* AuAgIn intermetallic (#129), (001) face, 8.7 Å film: BEEF-vdW D(E) averaged from about 0.2 eV below to about 0.2 eV above E_F 0.327 states/eV per atom
* rutile-type ZrO2 (P42/mnm), neutral O interstitial, 24-atom cell, Zr-rich: LDA (remark: doubtful: it includes the strain energy of another functional's geometry) E_form 6.13 eV
* ordered Hg0.5Zn0.5Se (#31), neutral fluorine in an interstitial position (F_i), 32-atom cell, from the pure elements: r2SCAN E_form -1.61 eV
* LaAu intermetallic (#62), (001) face, 11.8 Å film: HSE06 workfunction 2.71 eV
* Hf5MnFe4 intermetallic (#123): PBEsol D(E) averaged from about 0.2 eV below to about 0.2 eV above E_F 0.453 states/eV per atom
* MgIn3Sn2 intermetallic (#65), (010) face, 21.4 Å film: SevenNet-l3i5 (machine-learned potential) surface energy γ 0.30 J/m^2
* BiGaSb2Te6 (#1), selenium replacing tellurium (Se_Te) (site 2 of 6), 1 in 18: BEEF-vdW (remark: doubtful: the cells may differ in a second way, such as a distortion that only some of them made, so their differences needn't come from the stated change) D(E) averaged from about 0.4 eV below to about 0.4 eV above E_F 0.129 states/eV per atom
* AgCu3 intermetallic (#123), neutral copper monovacancy (V_Cu) (next to 4 Ag and 8 Cu), 32-atom cell, Cu-rich: PBEsol E_form 0.98 eV
* YScAl2N4 (yttrium scandium aluminum nitride) (#160), zirconium replacing yttrium (Zr_Y), 1 in 4: MACE-MPA-0 (machine-learned potential) energy of substitution -0.82 eV
* Ge3O4(010) (#55), 16.7 Å film: PBEsol electron affinity χ 4.12 eV
* CaClCs2I3(010) (#71), 6.0 Å film: HSE06 calculated min. direct gap 5.013 eV
* MnCo2Sn (Fm-3m): SOGGA D(E) averaged from about 0.4 eV below to about 0.4 eV above E_F 0.491 states/eV per atom, spin polarization near E_F 41.72 %, largest atomic spin magnetic moment 3.168 μB [experiment: ordered moment = 3.6 μB (L2_1, for Mn)]
* zinc-blende GaSb, platinum replacing gallium (Pt_Ga), 1 in 16: BEEF-vdW calculated E_gap (HOMO-LUMO) 0.000 eV
* BaAu2Sn2 intermetallic (#129), (100) face, 4.8 Å film: PBEsol surface energy γ 0.68 J/m^2
* ZrTa2C3 (zirconium tantalum carbide) (#139), (001) face, 13.5 Å film: r2SCAN workfunction 3.66 eV
* ordered Sc0.5In0.25Al0.25N (#65): HSE06 calculated largest energy gap near the Fermi level 2.067 eV, calculated E_gap (HOMO-LUMO) 2.067 eV
* Ag4AuCuTe8V2 (#119): BEEF-vdW threshold energy for strong absorption (10 per micrometer) 1.153 eV, reflectance at 589 nm 31.05 %, RI at 589 nm 2.688, imaginary part of the refractive index at 589 nm 1.411, RI at 193 nm 1.886, imaginary part of the refractive index at 193 nm 1.867
* Ba2Cu2Cd2S5 (barium copper cadmium sulfide) (#12), (100) face, 13.2 Å film: HSE06 surface energy γ 0.44 J/m^2
* HfPtSi2 (Pmn21), (010) surface, 11.4 Å film: r2SCAN surface energy γ 1.80 J/m^2
* Ac2O3 (P-3m1), N substituting for O (6-fold site), 1 in 27: PBEsol net spin magnetic moment per cell 1 μB
* WPt8 intermetallic (#139): r2SCAN-L D(E) averaged from about 0.2 eV below to about 0.2 eV above E_F 0.904 states/eV per atom
* YPt2Al intermetallic (#166), neutral platinum monovacancy (V_Pt), 32-atom cell: HSE06 D(E) averaged from about 0.4 eV below to about 0.4 eV above E_F 0.400 states/eV per atom
* Mg2HfZr3N6 (C2/m), (010) surface, 9.5 Å film: r2SCAN surface energy γ 2.52 J/m^2
* Cs2RbAg3As2 (cesium rubidium silver arsenide) (#166): PET-MAD-S 1.6+D3(BJ) (machine-learned potential) ΔH_f -0.39 eV atom⁻¹
* Sc2MnNi2 intermetallic (#12), neutral manganese monovacancy (V_Mn), 30-atom cell: PBEsol+DMFT largest lasting magnetic moment of any d shell in the paramagnetic regime 3.320 μB, largest instantaneous d-shell magnetic moment 3.505 μB
* Sn2TiO4 (P42/mbc), C substituting for O (next to 1 Sn and 2 Ti), 1 in 16: ωB97X calculated E_gap (HOMO-LUMO) 4.758 eV
* ordered Hf0.5Zr0.5S0.75Se1.25 (#6), indium replacing zirconium (In_Zr) (next to 1 S and 5 Se), 1 in 4: r2SCAN+D3(BJ)-ATM energy of substitution 4.26 eV
* Y4PdCu2Zn intermetallic, (11-20) film, about 7 Å thick ({110} on the underlying cubic axes), with Li for the outermost Cu: PBEsol workfunction 3.52 eV
* Ga3NP2(010) (#44), 16.4 Å film: HSE06 calculated min. direct gap 1.139 eV
* ScPt4Al3 (R-3m): r2SCAN+rVV10+SOC calculated energy gap 0.00 eV
* AsPSr2Zn (#36): optB86b-vdW (remark: doubtful: it includes the strain energy of another functional's geometry) ΔH_f -1.01 eV atom⁻¹
* RuIrCo3 intermetallic, (010) film, about 7 Å thick (on the ordered crystal's own axes), with Mn for the outermost Co: r2SCAN D(E) averaged from about 0.2 eV below to about 0.2 eV above E_F 0.939 states/eV per atom, spin polarization near E_F -9.70 %, largest atomic spin magnetic moment 4.132 μB